{"formula": "tetragonal (P42/nmc) ZrO2 with Si on 6.25% of the cation sites", "case": "clamped to the polar phase's (111) plane at 0% biaxial strain, in its own lowest orientation, one quasi-random Zr30Si2O64 cell", "xc": "r²SCAN+rVV10", "remark": "not checked against measurements", "mean optical dielectric constant": 4.96}
{"formula": "polar orthorhombic (Pca21) HfO2 with Sc on 18.8% of the cation sites and compensating vacancies on 4.69% of the O sites", "case": "stress-free, one quasi-random Hf26Sc6O61 cell", "xc": "r²SCAN+rVV10", "remark": "not checked against measurements; the polar phase is strongly distorted; a more distorted form of the stress-free polar phase is lower", "mean optical dielectric constant": 4.64}
{"formula": "t-Hf0.5Zr0.5O2:Yb (P42/nmc) with 6.25% Yb on the cation sublattice and 1.56% charge-compensating V_O on the O sublattice", "case": "stress-free, one quasi-random Hf15Zr15Yb2O63 cell", "xc": "r²SCAN+rVV10", "remark": "not checked against measurements", "mean optical dielectric constant": 4.88}
{"formula": "Pca2₁ Hf0.5Zr0.5O2 with Y on 3.12% and Ta on 3.12% of the cation sites", "case": "stress-free, one quasi-random Hf15Zr15YTaO64 cell", "xc": "HSE06", "remark": "not checked against measurements", "mean optical dielectric constant": 4.55}
{"formula": "t-Hf0.5Zr0.5O2:Ca (P42/nmc) with 3.12% Ca on the cation sublattice and 1.56% charge-compensating V_O on the O sublattice", "case": "clamped to the polar phase's (111) plane at -2% biaxial strain, in its own lowest orientation, one quasi-random Zr16Hf15CaO63 cell", "xc": "r²SCAN", "remark": "not checked against measurements; the tetragonal cell is distorted, and is tetragonal only on average", "mean optical dielectric constant": 4.83}
{"formula": "Y-substituted polar orthorhombic HfO2 with Y on 6.25% of cation sites and 1.56% of the O sites vacant to compensate it", "case": "stress-free, one quasi-random Hf30Y2O63 cell", "xc": "LDA", "remark": "not checked against measurements", "mean optical dielectric constant": 5.09}
{"formula": "t-HfO2:Gd (P42/nmc) with 6.25% Gd on the cation sublattice and 1.56% charge-compensating V_O on the O sublattice", "case": "clamped to the polar phase's (111) plane at +1% biaxial strain, in its own lowest orientation, one quasi-random Hf30Gd2O63 cell", "xc": "PBEsol", "remark": "not checked against measurements; the tetragonal cell is distorted, and is tetragonal only on average", "mean optical dielectric constant": 5.08}
{"formula": "monoclinic P21/c Hf0.5Zr0.5O2 doped with 9.38% Ge on the cation sites", "case": "stress-free, one quasi-random Zr15Hf14Ge3O64 cell", "xc": "r²SCAN", "remark": "not checked against measurements", "mean optical dielectric constant": 4.65}
{"formula": "monoclinic (P21/c) ZrO2 with Si on 12.5% of the cation sites, with the dopants clustered on neighbouring sites", "case": "stress-free, Zr28Si4O64 cell", "xc": "r²SCAN+rVV10", "remark": "not checked against measurements; the monoclinic phase is strongly distorted", "mean optical dielectric constant": 4.65}
{"formula": "yttrium- and germanium-doped Pca2_1 ZrO2 with the two dopants on 6.25% and 3.12% of the cation sites respectively and 1.56% of the O sites vacant for charge compensation", "case": "stress-free, one quasi-random Zr29Y2GeO63 cell", "xc": "PBEsol", "remark": "not checked against measurements", "mean optical dielectric constant": 5.39}
{"formula": "monoclinic P21/c Hf0.5Zr0.5O2 co-doped with Ca (6.25%) and W (6.25%) on the cation sublattice", "case": "stress-free, one quasi-random Hf14Zr14Ca2W2O64 cell", "xc": "HSE06", "remark": "not checked against measurements", "mean optical dielectric constant": 4.43}
{"formula": "Ce-substituted ZrO2 with the tetragonal P42/nmc structure and an Ce cation fraction of 12.5%", "case": "clamped to the polar phase's (111) plane at -2% biaxial strain, in its own lowest orientation, one quasi-random Zr28Ce4O64 cell", "xc": "LDA", "remark": "not checked against measurements", "mean optical dielectric constant": 5.92}
{"formula": "tetragonal (P42/nmc) HfO2 with Y on 12.5% of the cation sites, Si on 6.25% of the cation sites and compensating vacancies on 3.12% of the O sites", "case": "stress-free, one quasi-random Hf26Y4Si2O62 cell", "xc": "r²SCAN", "remark": "not checked against measurements; the tetragonal cell is distorted, and is tetragonal only on average; the cell is held, and may deform if free", "mean optical dielectric constant": 4.49}
{"formula": "tetragonal (P42/nmc) ZrO2 with Er on 6.25% of the cation sites and compensating vacancies on 1.56% of the O sites", "case": "clamped to the polar phase's (001) plane at +2% biaxial strain, in its own lowest orientation, one quasi-random Zr30Er2O63 cell", "xc": "r²SCAN", "remark": "not checked against measurements; the tetragonal cell is distorted, and is tetragonal only on average", "mean optical dielectric constant": 4.81}
{"formula": "tetragonal P42/nmc ZrO2 with N occupying 3.12% of anion sites and compensating V_O on 1.56% of O sites", "case": "stress-free, Zr32O61N2 cell", "xc": "HSE06", "remark": "not checked against measurements", "mean optical dielectric constant": 4.83}
{"formula": "t-ZrO2:Ga (P42/nmc) with 12.5% Ga on the cation sublattice and 3.12% charge-compensating V_O on the O sublattice", "case": "clamped to the polar phase's (001) plane at -2% biaxial strain, in its own lowest orientation, one quasi-random Zr28Ga4O62 cell", "xc": "r²SCAN+rVV10", "remark": "not checked against measurements; the tetragonal cell is distorted, and is tetragonal only on average", "mean optical dielectric constant": 4.96}